First-principles data

Crystal	Space group	System	Method	Calculated Eg (direct) [eV]
BC2N	Pmm2	+1.5% uniaxial strain along [010]	GW (G0W0@PBE)	3.043